First-principles data

Cd3STe2 (Imm2) by SCAN (remark: doubtful: it includes the strain energy of another functional's geometry) -> formation energy -0.6 eV/atom
Mg₆ZrSc₇ (Amm2) by r²SCAN -> formation energy 0.0 eV/atom
InGa₂AsSb₂ (Imm2) by r²SCAN+D4 -> formation energy -0.3 eV/atom
V₃Cr₄ (R3m) by SevenNet-l3i5 (machine-learned potential) -> formation energy -0.1 eV/atom
VNi (P4/nmm) by PBEsol -> formation energy -0.2 eV/atom
Ag₃Hg₂In₃Se₈ (P4̄) by rMS-RPBEl (remark: doubtful: it includes the strain energy of another functional's geometry) -> formation energy -0.3 eV/atom
TiNb₂Mo₃ (P4/mmm) by MS-B86bl (remark: doubtful: it includes the strain energy of another functional's geometry) -> formation energy -0.1 eV/atom
Ga₃Al₂N₂As₃ (R3m) by PET-OMAD-S (machine-learned potential) -> formation energy -0.2 eV/atom
La₃IrAu (Cmcm) by r²SCAN+SOC (remark: doubtful: it includes the strain energy of another functional's geometry) -> formation energy -0.8 eV/atom
Y₄AgIn (P4/mmm) by PBEsol -> formation energy -0.3 eV/atom
Y2NiGe (P21/m) by r²SCAN+rVV10 -> formation energy -0.7 eV/atom
MnNi₃Te₃Se (R3m) by PBEsol -> formation energy -0.2 eV/atom
Ag₃Te (P6₃/mmc) by LDA (remark: doubtful: it includes the strain energy of another functional's geometry) -> formation energy 0.1 eV/atom
Co₃Cu₄ (R3) by MACE-MPA-0 (machine-learned potential) -> formation energy 0.1 eV/atom
V₂TiGa₂ (P4/mbm) by r²SCAN -> formation energy -0.3 eV/atom
Cu₂W₂O₇ (P1̄) by PBEsol -> formation energy -1.6 eV/atom